{"compound": "trigonal Nb₂SnSe₆", "space_group": "P-3m1", "method": "r²SCAN+D3(BJ)", "remark": "without LO-TO splitting", "highest Γ-point phonon frequency [1/cm]": 293}